DFT results

We ran MACE-MPA-0 (machine-learned potential) on Bi-site Sb (site 2 of 2) in GeBi2Te4 (space group R3m, #160) (1 of 8 replaced) (remark: doubtful: it includes the strain energy of another functional's geometry) and found that its energy of substitution is 0.30 eV.
We ran SevenNet-l3i5 (machine-learned potential) on H-site F in Li4RhH4 (space group I4/m, #87) (1 of 16 replaced) and found that its energy of substitution is -3.45 eV.
When Se-site Cl in Hf2SeTe3 (space group P3m1, #156) (1 of 4 replaced) is calculated with DFT-LDA (remark: doubtful: it includes the strain energy of another functional's geometry), the energy of substitution is -0.76 eV.
When In-site Zn in Zr2InC MAX phase (1 of 8 replaced) is calculated with r2SCAN meta-GGA (remark: doubtful: it includes the strain energy of another functional's geometry), the energy of substitution is 1.04 eV.